{"formula": "BiCu3S3", "sg": "P2_12_12_1", "case": "S-on-Bi antisite defect, optimal growth conditions for forming the defect", "xc": "r²SCAN with HSE06 band edges", "remark": "further charges may be stable", "midgap formation energy [eV]": 2.15}
{"formula": "Pd3Te2", "sg": "R32", "xc": "r2SCAN meta-GGA", "volume per atom [Å3/atom]": 21.5}
{"formula": "NaNiF3", "sg": "Pnma", "case": "(0 1 0) surface, NaF-terminated, with F beneath and, on the other side, F-terminated, with Ni beneath", "xc": "r²SCAN+U", "surface energy averaged over both terminations [J m⁻²]": 0.67, "empty surface state depth below EC [eV]": 0.75, "mean tensile surface stress τ (in-plane average) [N/m]": 0.3}
{"formula": "β-Ca2SiO4", "sg": "P2_1/c", "case": "native O interstitial", "xc": "r²SCAN with HSE06 band edges", "remark": "further charges may be stable", "ZPL of the conduction-band-to-defect transition (initial charge state -1) [eV]": 3.58, "Franck-Condon shift dFC for capture of an electron by a center of charge -1 [eV]": 1.77, "mean phonon energy ħω for electron capture at q = -1 [meV]": 75, "lower-bound estimate of the Huang–Rhys parameter S for electron trapping in charge state -1": 23.6, "classical CC-diagram barrier to nonradiative electron trapping by a defect of charge -1 [eV]": 0.46, "vertical emission energy for radiative electron capture by the -1 state [eV]": 1.81}
{"formula": "TiMn2", "sg": "P63/mmc", "case": "(10-11) surface, ending in half a plane of Mn over TiMn", "xc": "r2SCAN meta-GGA", "work function Φ [eV]": 3.60}
{"formula": "CuMg2GaSe4", "sg": "I-42m", "case": "Li-on-Mg substitution, optimal growth conditions for forming the defect", "xc": "r²SCAN with HSE06 band edges", "remark": "further charges may be stable", "midgap formation energy [eV]": 0.16}
{"formula": "wurtzite InSb", "sg": "P6_3mc", "case": "In-on-Sb antisite defect, optimal growth conditions for forming the defect", "xc": "r²SCAN+rVV10 with HSE06 band edges", "midgap formation energy [eV]": 1.38}
{"formula": "InP1−xSbx (x = 0.756)", "sg": "F-43m", "case": "substitutionally disordered alloy", "xc": "HSE06 hybrid DFT", "theoretical electronic band gap [eV]": 0.43}